Task: estimate the TASK result for interstitial H near the interface of amorphous HfO2 on amorphous SiO2 (2.1 Å into the amorphous SiO2 from interface 1, bonded to 1 O at charge +1, bonded to 1 Hf + 1 Si at charge -1) (remark: one site in one model; shallow levels aren't counted; its depth differs with its charge).
Answer: stable charge with the Fermi level at the VBM of amorphous HfO2 1 e and stable charge with the Fermi level at the CBM of amorphous HfO2 -1 e

Task: estimate the harmonic transition-state theory on rev-vdW-DF2 result for the surface reaction Al(CH3CH(CH2)CH3)2Cl(ads) → Al(CH3CH(CH2)CH3)2(ads) + Cl(ads) on Al3Ti(110) with Al termination (remark: this method missed its lab check on barriers).
Answer: log10 of the forward rate constant in s⁻¹ (200 °C) 8.8, log10 of the forward rate constant in s⁻¹ (300 °C) 9.5, log10 of the forward rate constant in s⁻¹ (400 °C) 9.9, log10 of the backward rate constant in s⁻¹ (300 °C, per site at unit coverages) 9.5 and log10 of the reaction probability per collision from the gas (300 °C) 0.0